DFT results

According to DFT-r2SCAN, Y3AgAl2 (space group P4/mmm) has a resistivity times mean free path along worst axis of 23.0 ×10⁻¹⁶ Ω m².
According to r2SCAN+U, MgNiFe4O8 (space group R3m) has a site moments (Ni) of 1.67 μB.
At the DFT-r2SCAN level, Y2Co3Si5 (space group C2/c) shows a states at the Fermi level of 0.33 per eV per atom.
According to DFT-r2SCAN, V2FePd5 (space group Pbam) has a plasma frequency of 3.09 eV, a rms Fermi velocity of 2.83 ×10⁵ m/s, a resistivity times mean free path of 19.6 ×10⁻¹⁶ Ω m², a lowest plasma frequency of 2.89 eV, a highest plasma frequency of 3.34 eV and a resistivity times mean free path along best axis of 16.1 ×10⁻¹⁶ Ω m².